Computed values

B at the Σ11 (332)[1-10] symmetric tilt grain boundary in bcc W, one solute atom per 0.94 nm²; r²SCAN (remark: not checked against measurements); segregation energy of the interstitial solute to the free surface, referenced to an interstitial site in bulk W, most favourable site on either fracture surface (negative favours segregation) -2.57 eV